First-principles data

We ran PBEsol+SOC on the ScTaGa (001) surface (P4/nmm) (14.9 Å film) and found that its surface energy per unit area is 1.03 J/m^2.
We ran DFT-HSE06 on a neutral native Si interstitial in Sn₄Ge₃Si₅ (Pm) (24-atom cell, from the pure elements) (remark: doubtful: it includes the strain energy of another functional's geometry) and found that its formation energy E_f is 3.27 eV.
We ran DFT-r2SCAN on a neutral Fe vacancy in ScFe2CP (Cmcm) (30-atom cell) and found that its electronic density of states near the Fermi level (within about 0.4 eV) is 0.532 states/eV per atom.
We ran r²SCANh on BiInMn₂O₆ (R3) (remark: doubtful: the cell isn't fully relaxed) and found that its calculated widest DOS gap near the Fermi level EF is 1.228 eV, its calculated energy gap between occupied and unoccupied states is 1.228 eV and its maximum spin magnetic moment on a single atom is 4.248 μB.
When Mn at the Ag position in BaAgTeF (P4/nmm) (1 in 8) is calculated with DFT-HSE06, the calculated widest DOS gap near the Fermi level EF is 2.172 eV, the calculated energy gap between occupied and unoccupied states is 0.000 eV, the net spin magnetic moment per cell is 4 μB and the maximum spin magnetic moment on a single atom is 4.192 μB.
We ran DFT-HSE06 on Mg12Zn2In3Ga (P-6) and found that its cell volume per atom is 21.3 Å^3/atom.
We ran DFT-HSE06 on the (10-10) surface of Pb2CdSe2Te (P-3m1) (11.1 Å film) and found that its conduction band minimum below the vacuum level is 4.02 eV.
We ran DFT-PBEsol on the (110) surface of Ni2CuAl (Pmmm) (4.1 Å film) and found that its surface energy per unit area is 1.89 J/m^2.